Computed values

According to PBEsol+U, Na2RbCsBrCl3 in Cm (remark: doubtful) has a harmonic average of the effective mass of holes over crystal directions of 1.525 m_e.
At the vdW-DF3-opt1 level, AuAg in P-6m2 shows a calculated E_gap of 0.0 eV.
According to DFT-HSE06, Nb5TaS6 in P-31m (+1% isotropic strain within the (0001) plane) has a calculated E_gap of 0.0 eV.
According to DFT-r2SCAN, Zr2Nb2CoIrSi4 in C222 has a mean atomic volume of 16 Å³ per atom.
At the DFT-HSE06 level, CdSn2S2Se in P3m1 shows a mean atomic volume of 24 Å³ per atom.
At the DFT-HSE06 level, Rh3Al in Pm-3m (on the lattice of Rh3Ga) shows a D(E) averaged from about 0.2 eV below to about 0.2 eV above E_F of 0.545 states/eV per atom and an average v_F of 5.091 10⁵ m/s.
According to DFT-HSE06, SrLaAg2As2 in P-3m1 (remark: without LO-TO splitting) has a highest Γ-point phonon frequency of 190 cm-1.
According to DFT-HSE06, Cu2MoTi in Imm2 (keeping the TiMoAl2 lattice) has a D(E) averaged from about 0.2 eV below to about 0.2 eV above E_F of 0.749 states/eV per atom and an average v_F of 2.722 10⁵ m/s.
According to optB88-vdW, Mg5CaAs4 in P-3m1 has a ΔH_f of -0.9 eV atom⁻¹.
According to rVV10, ReWS3Se in P3m1 has a c33 of 54.31 GPa, a c44 of 12.79 GPa and a Poisson's ratio (Voigt–Reuss–Hill average) of 0.250.
At the r2SCAN+rVV10 level, ZnNbI4 in C2/m shows a mean atomic volume of 32 Å³ per atom.
At the DFT-HSE06 level, Nb3W5 in P-4m2 shows a calculated E_gap of 0.0 eV.